Simulation summary

crystal  symmetry  system  measured  functional  work function Φ [eV]
Nb3ZrC2N2 (11-20)  P3m1, No. 156  thickness t = 7.7 Å  -  PBEsol  3.9
SrZrBi2  R-3m  (11-20) surface, 6.5 Å film  -  optB88-vdW  3.8
fcc Co (001)  -  thickness t = 19.1 Å  Co (fcc, Fm-3m): work function 5 eV  PBEsol  4.8
hcp Lu (0001)  -  thickness t = 10.9 Å  Lu (hcp, P63/mmc): work function 3.3 eV  MS2  3.5